| Compound | Method | Remark | Result |
|---|---|---|---|
| amorphous In81Ge13Zn6 oxide | r2SCAN+rVV10 | a learned potential made the glass | mass density 6.525 g/cm3; Young modulus 102 GPa; average cation coordination number 5.38; mean bond length 2.110 Å; per-atom formation energy -1.76 eV atom⁻¹ |
| Ta<sub>0.5</sub>Pb<sub>0.31</sub>Hf<sub>0.19</sub>O<sub>1.94</sub> glass | r²SCAN | a learned potential made the glass | static dielectric constant 19.1 |
| hafnium magnesium oxynitride glass (Mg/(Hf+Mg) = 0.16, N/(N+O) = 0.49) | r2SCAN with HSE06's shift | a learned potential made the glass | calculated Tauc-plot optical bandgap 3.28 eV; index of refraction at 633 nm 2.436 |
| Co<sub>0.63</sub>Y<sub>0.25</sub>Mo<sub>0.12</sub> glass | r²SCAN | a learned potential made the glass | mass density 7.270 g/cm3; mean coordination number 11.9; mean bond length 2.812 Å; per-atom formation energy 0.0967 eV atom⁻¹ |
| amorphous B76H24 at 1.791 g/cm³ | r2SCAN+rVV10 | a learned potential made the glass | Young modulus 172 GPa; mean coordination number 5.99; mean bond length 1.793 Å; per-atom formation energy 0.124 eV atom⁻¹; calculated pressure -1.9 GPa |
| amorphous Si83B17 oxide | r2SCAN+rVV10 | a learned potential made the glass | mass density 2.191 g/cm3; Young modulus 54.6 GPa; average cation coordination number 3.82; mean bond length 1.585 Å; per-atom formation energy -2.90 eV atom⁻¹ |
| Ge<sub>0.3</sub>Si<sub>0.1</sub>As<sub>0.11</sub>Te<sub>0.49</sub> glass | a learned potential | - | mass density 4.999 g/cm3; atomic density 31.57 atoms/nm³; mean coordination number 2.97 |
| aluminum yttrium hafnium oxynitride glass (Y/(Al+Y+Hf) = 0.31, Hf/(Al+Y+Hf) = 0.18, N/(N+O) = 0.24) | r2SCAN with HSE06's shift | a learned potential made the glass | calculated Tauc-plot optical bandgap 4.47 eV; index of refraction at 633 nm 2.002 |
| Zn<sub>0.64</sub>Sn<sub>0.31</sub>In<sub>0.05</sub>O<sub>x</sub> glass | r2SCAN+rVV10 | a learned potential made the glass | mass density 6.102 g/cm3; Young modulus 112 GPa; average cation coordination number 4.85; mean bond length 2.030 Å; per-atom formation energy -1.66 eV atom⁻¹ |
| silicon yttrium magnesium tantalum oxynitride glass (Y/(Si+Y+Mg+Ta) = 0.3, Mg/(Si+Y+Mg+Ta) = 0.19, Ta/(Si+Y+Mg+Ta) = 0.12, N/(N+O) = 0.2) | r²SCAN | a learned potential made the glass | calculated gap with tail states 3.25 eV |
| Ta<sub>0.66</sub>Hf<sub>0.28</sub>Si<sub>0.06</sub>O<sub>2.33</sub> glass | r2SCAN+rVV10 | a learned potential made the glass | mass density 7.425 g/cm3; Young modulus 87.0 GPa; average cation coordination number 5.67; mean bond length 1.988 Å; per-atom formation energy -3.18 eV atom⁻¹ |
| La<sub>0.59</sub>Nb<sub>0.41</sub>O<sub>1.91</sub> glass | r²SCAN | a learned potential made the glass | static dielectric constant 22.8 |
| Zr<sub>0.94</sub>Al<sub>0.06</sub>O<sub>1.97</sub> glass | r²SCAN | a learned potential made the glass | static dielectric constant 23.4 |
| hafnium aluminum lanthanum oxynitride glass (Al/(Hf+Al+La) = 0.4, La/(Hf+Al+La) = 0.13, N/(N+O) = 0.27) | r²SCAN | a learned potential made the glass | static dielectric constant 17.1 |
| amorphous Ta63Ti37 oxide | r2SCAN+rVV10 | a learned potential made the glass | mass density 6.440 g/cm3; Young modulus 95.3 GPa; average cation coordination number 5.54; mean bond length 1.939 Å; per-atom formation energy -3.11 eV atom⁻¹ |
| La<sub>0.6</sub>W<sub>0.33</sub>Te<sub>0.07</sub>O<sub>2.03</sub> glass | r²SCAN | a learned potential made the glass | static dielectric constant 16.5 |
| Hf<sub>0.5</sub>Si<sub>0.5</sub>O<sub>2</sub> glass | r2SCAN with HSE06's shift | a learned potential made the glass | calculated Tauc-plot optical bandgap 5.90 eV; index of refraction at 633 nm 1.788 |
| amorphous Al90Ti10 oxide | r2SCAN+rVV10 | a learned potential made the glass | mass density 3.267 g/cm3; Young modulus 158 GPa; average cation coordination number 4.72; mean bond length 1.826 Å; per-atom formation energy -3.22 eV atom⁻¹ |
| Si<sub>0.71</sub>B<sub>0.29</sub>O<sub>1.86</sub> glass | r2SCAN with HSE06's shift | a learned potential made the glass | calculated Tauc-plot optical bandgap 8.21 eV; index of refraction at 633 nm 1.457 |
| Zr<sub>0.82</sub>Ti<sub>0.18</sub>O<sub>2</sub> glass | r²SCAN | a learned potential made the glass | static dielectric constant 23.7 |
| Y<sub>0.81</sub>Al<sub>0.19</sub>O<sub>1.5</sub> glass | r2SCAN+rVV10 | a learned potential made the glass | mass density 4.835 g/cm3; Young modulus 116 GPa; average cation coordination number 5.82; mean bond length 2.221 Å; per-atom formation energy -3.71 eV atom⁻¹ |
| amorphous As15S85 | r2SCAN with HSE06's shift | a learned potential made the glass | index of refraction at 1550 nm 2.159 |
| Ge<sub>0.15</sub>Si<sub>0.19</sub>Sb<sub>0.12</sub>Se<sub>0.54</sub> glass | r2SCAN with HSE06's shift | a learned potential made the glass | index of refraction at 1550 nm 2.781 |
| zirconium hafnium oxynitride glass (Hf/(Zr+Hf) = 0.38, N/(N+O) = 0.38) | r2SCAN+rVV10 | a learned potential made the glass | mass density 7.186 g/cm3; Young modulus 154 GPa; average cation coordination number 6.08; mean bond length 2.147 Å; per-atom formation energy -2.87 eV atom⁻¹ |
| amorphous C69H31 at 2.899 g/cm³ | r2SCAN+rVV10 | a learned potential made the glass | Young modulus 613 GPa; mean coordination number 3.84; mean bond length 1.495 Å; per-atom formation energy 0.385 eV atom⁻¹; calculated pressure 40 GPa |
| Zr$_{25.6}$Ta$_{5.3}$Ba$_{2.3}$O$_{66.8}$ glass | r²SCAN | a learned potential made the glass | static dielectric constant 22.7 |
| Al<sub>0.57</sub>Y<sub>0.22</sub>Hf<sub>0.21</sub>O<sub>1.6</sub> glass | r2SCAN with HSE06's shift | a learned potential made the glass | calculated Tauc-plot optical bandgap 5.77 eV; index of refraction at 633 nm 1.843 |
| Nb<sub>0.37</sub>La<sub>0.32</sub>Zr<sub>0.31</sub>O<sub>2.02</sub> glass | r2SCAN+rVV10 | a learned potential made the glass | mass density 5.413 g/cm3; Young modulus 86.1 GPa; average cation coordination number 6.46; mean bond length 2.224 Å; per-atom formation energy -3.41 eV atom⁻¹ |
| amorphous In43Zn26Hf20Sn11 oxide | r2SCAN+rVV10 | a learned potential made the glass | mass density 7.214 g/cm3; Young modulus 116 GPa; average cation coordination number 5.45; mean bond length 2.103 Å; per-atom formation energy -2.18 eV atom⁻¹ |
| amorphous Al50Te50 oxide | r2SCAN with HSE06's shift | a learned potential made the glass | calculated Tauc-plot optical bandgap 3.96 eV; index of refraction at 633 nm 1.932 |
| Zn<sub>0.69</sub>Ge<sub>0.2</sub>Al<sub>0.11</sub>O<sub>1.25</sub> glass | r²SCAN | a learned potential made the glass | static dielectric constant 11.3 |
| amorphous Ti51Al49 oxide | r2SCAN with HSE06's shift | a learned potential made the glass | calculated Tauc-plot optical bandgap 4.14 eV; index of refraction at 633 nm 2.103 |